rev-vdW-DF2 predicts that the neutral point defect Vac_Te (next to 3 Hf) in a sheet of TiHf2Te6 (27-atom cell, from the pure elements) (remark: doubtful: it includes the strain energy of another functional's geometry) has a formation energy E_f of 2.59 eV.
HSE06 gives the (010) surface of monoclinic GaCdAgTe3 (space group Cm) (8.9 Å film) a calculated band gap of 2.11 eV.